According to r2SCAN meta-GGA, near-interfacial V_O defect with one N atom added, a-SiO$_{2}$ on a-InGaZnO$_{4}$ (0.7 angstroms inside the InGaZnO$_{4}$ (amorphous) from interface 2) (remark: one site in one model; one charge is only metastable; the glass itself may hold the carrier; includes a wider rearrangement of the stack; its depth differs with its charge; the same calculation in HSE06 missed its lab check) has an ε(+3/+2) − E$_{VBM}$, a-InGaZnO$_{4}$ of -0.36 eV.
According to TASK, V_O defect in the interface region of a-Al$_{2}$O$_{3}$ on a-InGaZnO$_{4}$ (mixed Al/Ga coordination (2 Al, 1 Ga), 1.2 Å inside a-Al$_{2}$O$_{3}$ from interface 1) (remark: one site in one model; includes a wider rearrangement of the stack; not converged with the cell's size; a lower structure may be missing; the same calculation in HSE06 missed its lab check) has an ε(+2/0) − E$_{VBM}$, a-InGaZnO$_{4}$ of 2.36 eV.